{"compound": "α-cristobalite SiO2(101) with 4.9 single silanols per nm²", "system": "band of the O-H stretch of OH bonded to Si (the lower in wavenumber of 2 such; 2 modes per cell) at the reacting site after the step O-HfCl3* + Me2NNH2 → O-HfCl2(NHNMe2)* + HCl (earlier: HfCl4 binds at O-H and loses Cl as HCl), 1.6 nm² cell", "method": "r2SCAN+rVV10", "remark": "such values missed their lab check in r2SCAN+rVV10; the product may have lower forms", "intensity-weighted mean harmonic frequency [cm-1]": 3806, "anharmonic frequency (Morse estimate) [cm-1]": 3620, "harmonic freq. (deuterated, H → D) [cm-1]": 2772}